| Crystal | Space group | System | experiment | Functional | Result |
|---|---|---|---|---|---|
| Au2 Os1 Sc8 | C2/m, no. 12 | - | - | r²SCANh | net magnetic moment 0.00 μB per atom |
| C40 VSi₂ | P6₄22, no. 181 | - | density 4.71 g/cm³ (CrSi2 type, X-ray density) | r2SCAN | density 4.75 g/cm³; energy above competing phases -109 meV/atom; cohesive energy 5.12 eV/atom; states at Fermi level 0.52 per eV per atom |
| Co1 Fe7(110) | Im3̄m, no. 229 | - | - | RPBE | adsorption energy of O by RPBE -0.67 eV; adsorption energy of C by RPBE 1.26 eV; adsorption energy of C less that of O by RPBE 1.93 eV |
| C1 Er5 Ge3(0001) | P6₃/mcm, no. 193 | - | - | r2SCAN | surface energy 1.08 J/m² |
| Mg4 N4 Ti1 | Cmcm, no. 63 | - | - | r²SCANh | formation energy -1.10 eV per atom |
| Ga2S5 | C2/m | (20-1) surface | - | r²SCAN+rVV10 | ionization potential 5.90 eV |
| AlC₄N₂H₄Br₃(111) | C2/c, no. 15 | - | - | r²SCAN+D4 | surface energy 0.18 J/m² |
| Ti₅Al₂C₃ MAX phase | - | Rh in dilute solid solution | - | r2SCAN | heat of solution of Rh -0.31 eV; heat of solution of Rh at saturation 1.55 eV; change of volume by one atom of Rh -3.3 Å³ |